DFT results

Compound; Case; Method; Remark; Number of contacts per unit area between film Zr and electrode Mo atoms [per nm²]; Smallest interatomic separation between film-side Zr and electrode-side Mo [Å]; Average Zr(film)–Mo(electrode) contact distance [Å]
a shorted capacitor of polar (Pca21) Hf0.5Zr0.5O2 (001) between Mo(110) electrodes; 8 cation planes thick, ordered alloy, bcc Mo strained to fit the film, abrupt single-domain model, polarization counted from cubic fluorite, with 1/2 O added for each outermost cation at its top interface, polarized away from the top interface, at the interface that the polarization points toward; r2SCAN+rVV10; "not checked against measurements; the film reconstructed here"; 13.9; 2.79; 3.18